| Crystal | Space group | Theory | Average volume per atom [Å³ per atom] |
|---|---|---|---|
| Hf2ZrNi | P4/mmm, tetragonal | DFT-PBEsol | 18.5 |